{"formula": "Ga2AlAs3", "sg": "Pmm2, orthorhombic", "xc": "r²SCAN+rVV10", "theoretical band gap [eV]": 1.4}
{"formula": "Ti4NbC4", "sg": "I4/m, tetragonal", "xc": "DFT-HSE06", "theoretical band gap [eV]": 0.0}
{"formula": "Ru3Ir", "sg": "Pmm2", "case": "on the lattice of Ru3Ni", "xc": "OFR2", "theoretical band gap [eV]": 0.0}
{"formula": "CaCd3O4", "sg": "Pm-3m, cubic", "xc": "DFT-HSE06", "theoretical band gap [eV]": 1.2}
{"formula": "ScSb3Se4S2", "sg": "Pm, monoclinic", "xc": "HSE06+D3(BJ)", "theoretical band gap [eV]": 1.0}
{"formula": "B3N2As", "sg": "I-4m2, tetragonal", "case": "[110] axis strained uniaxially by +2.25%", "xc": "DFT-HSE06", "theoretical band gap [eV]": 1.8}
{"formula": "Ti2ZnSn", "sg": "I4/mmm", "xc": "DFT-HSE06", "theoretical band gap [eV]": 0.0}
{"formula": "La2Zn2AsSbO2", "sg": "P4mm, tetragonal", "case": "+2.4% (001) biaxial strain", "xc": "r²SCANh", "theoretical band gap [eV]": 0.9}
{"formula": "In2Ga2S3Se", "sg": "P3m1, trigonal", "case": "under an applied pressure of 4.5 GPa", "xc": "r²SCAN50", "theoretical band gap [eV]": 3.8}
{"formula": "In2AlGaS4", "sg": "Cm", "case": "-0.5% biaxial strain in the (010) plane", "xc": "DFT-HSE06", "theoretical band gap [eV]": 1.5}
{"formula": "HfSi2", "sg": "P6_222, hexagonal", "experimental value": "HfSi2 (Cmcm): band gap 0 eV (metallic, no gap)", "xc": "DFT-HSE06", "theoretical band gap [eV]": 0.0}
{"formula": "LaGe2TaO8", "sg": "I-4m2, tetragonal", "xc": "DD-r²SCANH+SOC", "theoretical band gap [eV]": 5.6}
{"formula": "HfThCl8", "sg": "I-4m2, tetragonal", "xc": "DFT-HSE06", "theoretical band gap [eV]": 4.6}
{"formula": "MgCdO2", "sg": "R-3m, rhombohedral", "case": "(0001) plane strained biaxially by +2.4%, remaining dimensions unchanged", "xc": "DFT (LDA)", "theoretical band gap [eV]": 1.1}
{"formula": "LaMoN3", "sg": "Cmcm, orthorhombic", "xc": "DFT-PBEsol", "theoretical band gap [eV]": 1.0}
{"formula": "MgCd3Te4", "sg": "P-43m, cubic", "xc": "DD-r²SCANH", "theoretical band gap [eV]": 2.3}